Computed values

LDA gives CoSc6Te2 (space group P-62m, no. 189) an atomic volume of 20 Å3/atom.
PBE+D3(BJ) predicts that Al2GaSb3 (space group P3m1, no. 156) has a calculated band gap Eg of 0.6 eV.
TPSS predicts that CuZnTe2 (space group P4/mmm, no. 123) (remark: doubtful: it includes the strain energy of another functional's geometry) has an enthalpy of formation of 0.0 eV per atom.
PET-OMat-S (machine-learned potential) gives GeSc2Se2Te2 (space group I-4m2, no. 119) a minimum optical phonon frequency ω_min at the Γ point (imaginary modes negative) of -88.23 cm^-1.
GW (G0W0 from PBE) gives Al3ScO6 (space group P-3m1, no. 164) (-2% biaxial strain in the (0001) plane) a calculated band gap Eg of 6.8 eV.
PBE gives NiIrW2 (space group Pmm2, no. 25) (on the lattice of W2IrPt) a mean nearest-neighbour distance of 2.746 Å and an average Ni-site bond length (12 nearest neighbors) of 2.781 Å.
revTPSS gives SbTe (space group Fm-3m) an atomic volume of 31 Å3/atom.
PBE predicts that arsenopyrite (FeAsS) (-1.5% biaxial strain in the (100) plane) (remark: doubtful) has a calculated smallest valence-to-conduction band gap at the same k-point of 0.867 eV. When unstrained FeAsS (P21/c) is measured, the band gap is 0.78 eV.